First-principles data

Crystal  Space group  System  measured  Method  Remark  Result
a bilayer of MoSSe (Se-Mo-S from the bottom) on MoSe2 in AbA BaB stacking  -  sites lettered from the bottom, anions in capitals, strained to a common lattice  -  optB86b-vdW  not checked against measurements  calculated band gap 1.2 eV
HfO₂:Ce (6.25 cat%) in the monoclinic P21/c phase  -  +2% biaxial strain relative to the polar phase's (001) plane, lowest-energy orientation for this phase, one Hf₃₀Ce₂O₆₄ SQS cell  -  HSE06 on r2SCAN+rVV10 geometries  not checked against measurements  calculated band gap (counting any defect levels) 4.1 eV
cubic zinc-blende AlN with 25% of the cations substituted by Ca and 25% by Si  -  zero external stress, random alloy modelled by one Al₂₄Ca₁₂Si₁₂N₄₈ SQS  -  HSE06 on r2SCAN+rVV10 geometries  this method missed its lab check  calculated band gap (counting any defect levels) 2.9 eV
polar orthorhombic (Pca21) HfO2 with Al on 6.25% of the cation sites and V on 6.25% of the cation sites  -  stress-free, one quasi-random Hf28Al2V2O64 cell  -  hybrid DFT (HSE06)  not checked against measurements; the polar phase is strongly distorted  calculated band gap (counting any defect levels) 3.6 eV
rock salt GaN with Yb on 25% of the cation sites  -  stress-free, one quasi-random Ga36Yb12N48 cell  -  HSE06 on r2SCAN+rVV10 geometries  this method missed its lab check; 4f levels left out  calculated band gap (counting any defect levels) 2.7 eV
antipolar Pbca polymorph of ZrO₂ co-substituted with lanthanum (6.25% of metal sites) and titanium (3.12% of metal sites) and compensated by oxygen vacancies (1.56% of oxygen sites)  -  zero external stress, random alloy modelled by one Zr₂₉La₂TiO₆₃ SQS  -  r2SCAN+rVV10  not checked against measurements  calculated band gap (counting any defect levels) 3.5 eV
Bi-doped tetragonal (P42/nmc) HfO₂ with Bi on 12.5% of cation sites and compensating vacancies on 3.12% of O sites  -  zero external stress, random alloy modelled by one Hf₂₈Bi₄O₆₂ SQS  -  DFT (r2SCAN)  not checked against measurements; the tetragonal cell is distorted, and is tetragonal only on average  calculated band gap (counting any defect levels) 3.7 eV
Ca2 O4 Sn1  Pbca, no. 61  -  Ca2 O4 Sn1 (Pbam): band gap 5.05 eV  DD-PBE0 on r2SCAN+rVV10 geometries  -  calculated band gap 5.6 eV
Bi-doped tetragonal (P42/nmc) Hf₀.₅Zr₀.₅O₂ with Bi on 12.5% of cation sites and compensating vacancies on 3.12% of O sites  -  zero external stress, random alloy modelled by one Hf₁₄Zr₁₄Bi₄O₆₂ SQS  -  HSE06 on r2SCAN+rVV10 geometries  not checked against measurements; the tetragonal cell is distorted, and is tetragonal only on average  calculated band gap (counting any defect levels) 4.4 eV
polar orthorhombic (Pca21) Hf0.25Zr0.75O2 with Ca on 3.12% of the cation sites and compensating vacancies on 1.56% of the O sites  -  stress-free, one quasi-random Zr24Hf7CaO63 cell  -  hybrid DFT (HSE06)  not checked against measurements  calculated band gap (counting any defect levels) 5.1 eV
rock salt GaN with Zn on 12.5% of the cation sites and compensating vacancies on 4.17% of the N sites  -  stress-free, one quasi-random Ga42Zn6N46 cell  -  HSE06 on r2SCAN+rVV10 geometries  this method missed its lab check  calculated band gap (counting any defect levels) 2.0 eV
Gd-doped, O-deficient anatase TiO₂ (2 Gd_Ti + 1 V_O in 12 f.u.)  -  most stable arrangement identified, P1 cell fully relaxed at 0 GPa  -  HSE06 on r2SCAN+rVV10 geometries  not checked against measurements; the anatase cell is partly reconstructed; 4f levels left out  calculated band gap 4.2 eV
Pca2_1 ZrO₂:(Ga,Sc) with 6.25% Ga and 6.25% Sc on the cation sublattice and 3.12% charge-compensating V_O on the O sublattice  -  zero external stress, random alloy modelled by one Zr₂₈Ga₂Sc₂O₆₂ SQS  -  HSE06 on r2SCAN+rVV10 geometries  not checked against measurements; the polar phase is strongly distorted  calculated band gap (counting any defect levels) 5.3 eV